Simulation summary

Formula & Space group & Case & Theory & Remark & Result \\
\hline
Ta3N5 & Cmcm & interstitial W & r²SCAN & - & QTAIM charge of the W atom with the defect in the +6 charge state 2.57 e; QTAIM charge of the W atom with the defect in the +3 charge state 1.84 e; QTAIM charge of the W atom with the defect in the +2 charge state 1.66 e \\
YAl3N4 & Cm, No. 8 & W_Al, ordered compound, not a random alloy, Wyckoff site 2a, 4 × N at d_avg = 1.96 Å & r²SCAN & - & QTAIM charge of the W atom with the defect in the +3 charge state 2.44 e; QTAIM charge of the W atom with the defect in the +2 charge state 2.10 e; QTAIM charge of the W atom with the defect in the 0 charge state 1.32 e; QTAIM charge of the W atom with the defect in the -1 charge state 0.95 e \\
rutile germania & P42/mnm, No. 136 & W_i & r²SCAN & this charge state isn't settled & QTAIM charge of the W atom with the defect in the +3 charge state 2.32 e; QTAIM charge of the W atom with the defect in the +2 charge state 1.97 e \\
HZO (HfZrO4) & Cmmm, No. 65 & W_Hf & r²SCAN & - & QTAIM charge of the W atom with the defect in the +2 charge state 3.21 e; QTAIM charge of the W atom with the defect in the +1 charge state 2.85 e; QTAIM charge of the W atom with the defect in the 0 charge state 2.49 e; QTAIM charge of the W atom with the defect in the -1 charge state 2.10 e \\
boron nitride (BN) & F-43m, No. 216 & W_B & r²SCAN & this charge state isn't settled & QTAIM charge of the W atom with the defect in the -1 charge state 1.30 e \\
cubic zinc telluride & - & W_Zn & r²SCAN+rVV10 & this charge state isn't settled & QTAIM charge of the W atom with the defect in the +1 charge state 0.83 e; QTAIM charge of the W atom with the defect in the 0 charge state 0.66 e \\